Computed values

crystal, functional, work of separation (WoS) [J m-2], shortest film–substrate distance [Å], dipole potential step across the interface [eV]
Cc Cu2SnS3(010) on F-43m GaP(110), r2SCAN+rVV10, 1.73, 2.23, 0.383